* uncovered (-111) face of HfO2 in the monoclinic phase, one impact of a neutral 35 eV Ar atom, normal impact, in-plane distance from the aim point 0.80 Å for O (depth 1.2 Å) and 1.59 Å for Hf (depth 1.2 Å), sample at 0 K, depths referenced to the topmost host atom, negative outward: r2SCAN molecular dynamics (remark: one trajectory, not a mean) instantaneous slab kinetic energy (t = 40.1 fs) 14.53 eV, instantaneous slab kinetic energy (t = 79.4 fs) 11.80 eV, instantaneous slab kinetic energy (t = 119.8 fs) 10.94 eV, instantaneous slab kinetic energy (t = 175.9 fs) 12.38 eV, instantaneous slab kinetic energy (t = 211.9 fs) 12.14 eV, instantaneous slab kinetic energy (t = 253.9 fs) 13.54 eV
* dissociative electron capture by gaseous ScCl2(NCO) to give ScCl(NCO) + Cl⁻: CCSD(T)//ωB97X-D3(BJ) (remark: not checked against measurements) 0 K thermochemical limit for the reaction 2.00 eV
* bare Cu(111), RuO4 adsorbed on a full inhibitor layer of HCOOH (bound by HCOOH → CHO2* + ½ H2; 6.7 per nm²), 1.48 nm² cell: transition-state theory on rev-vdW-DF2//r2SCAN+rVV10 (remark: not checked against measurements; the inhibitors move aside, over an unknown barrier; with estimated vibrations) Arrhenius activation energy E_a,des for desorption of the intact molecule, T = 250 °C 0.89 eV, log10(k_des/s⁻¹) for molecular desorption at 150 °C 6.4, log10(k_des/s⁻¹) for molecular desorption at 250 °C 8.4, log10(k_des/s⁻¹) for molecular desorption at 350 °C 9.8
* B2* dissociation into 2 B* on the Si-terminated (112) surface of tetragonal WSi2: rev-vdW-DF2 (remark: not checked against measurements; an adsorbed atom has sunk below the surface) ΔE_rxn (species adsorbed separately) 0.24 eV